HfAgZn (I4mm), (110) surface, 10.8 Å film; r²SCAN+rVV10 (remark: doubtful: it includes the strain energy of another functional's geometry); surface energy σ 1.7 J/m2